{"compound": "Ge1 Sn1 Te2", "space_group": "Cmcm", "method": "HISS", "remark": "doubtful: it includes the strain energy of another functional's geometry", "mixing enthalpy with respect to I4/mmm GeTe and I4/mmm SnTe [meV per atom]": 10.57}
{"compound": "Sn3GeTe4", "space_group": "Amm2", "method": "DFT-HSE06", "remark": "doubtful: it includes the strain energy of another functional's geometry", "mixing enthalpy with respect to I4/mmm GeTe and I4/mmm SnTe [meV per atom]": 11.17}
{"compound": "SnGe3Te4", "space_group": "Amm2", "method": "HISS", "remark": "doubtful: it includes the strain energy of another functional's geometry", "mixing enthalpy with respect to I4/mmm GeTe and I4/mmm SnTe [meV per atom]": 8.563}